DFT-r2SCAN gives Ca3LaP3 [P213] a static ε_r of 24.1. r2SCAN and r2SCAN+rVV10 predicts that AlC4N2H4Br3 [C2/c] has a static ε_r of 4.3. DFT-r2SCAN gives Be2Si2AsP3 [C2] a static ε_r of 10.1. DFT-r2SCAN gives Ag3GeF7 [Cm] a static ε_r of 10.1. r2SCAN+U+rVV10 and HSE06 predicts that Cs3MnCl5 [I4/mcm] has a static ε_r of 6.0. r2SCAN+U and HSE06 gives KCe(SO4)2·H2O [P21/c] a static ε_r of 8.1. r2SCAN and r2SCAN+rVV10 gives AgC3O2N4H3 [P-1] a static ε_r of 5.1. DFT-r2SCAN gives tungstia (WO3) [Cmcm] a static ε_r of 69.8. When WO3 (P21/c) is measured, the static permittivity is 300. DFT-r2SCAN gives Ta2Co2GaSb [I-42d] a static ε_r of 29.1. DFT-r2SCAN predicts that HfTi2Ni4Sb4 [I-42m] has a static ε_r of 24.1. r2SCAN and r2SCAN+rVV10 gives tin(II) sulfate (SnSO4) [P-1] a static ε_r of 21.4. DFT-r2SCAN gives Mg4P6N12Te [I-43m] a static ε_r of 7.8. DFT-r2SCAN predicts that Al2Si2O7 [C2/c] has a static ε_r of 6.4. DFT-r2SCAN predicts that BaZnCr2O8 [R-3] has a static ε_r of 10.1. DFT-r2SCAN predicts that CsZn4(BO3)(PO4)2 [P21/m] has a static ε_r of 6.5. DFT-r2SCAN gives Ti3SnO8 [P2] a static ε_r of 44.2. DFT-r2SCAN gives SrPbGeO4 [P212121] a static ε_r of 15.8. DFT-r2SCAN predicts that Hf3O3N2 [Cm] has a static ε_r of 16.9. DFT-r2SCAN predicts that BiMg2AlO6 [R3] has a static ε_r of 11.9. DFT-r2SCAN gives zinc carbodiimide (ZnCN2) [R-3m] a static ε_r of 16.3. DFT-r2SCAN gives strontium magnesium tungstate (Sr2MgWO6) [I4/m] a static ε_r of 20.9. r2SCAN and HSE06 gives CuTaO3F [P-1] a static ε_r of 10.3. DFT-r2SCAN gives Cu2ZnSiSe2S2 [Fmm2] a static ε_r of 9.9. r2SCAN+U and HSE06 gives V2SiO4 [Pnma] a static ε_r of 6.2.